Simulation summary

LiC6 (P6/mmm), +3% biaxial strain in the (0001) plane, other dimensions held
functional: PET-OMAD-S (machine-learned potential)
lowest zone-center optical phonon frequency (negative if imaginary): 100.5 cm⁻¹

Zn2SeTe (R3m)
functional: PBEsol
electron band mass: 0.08 m₀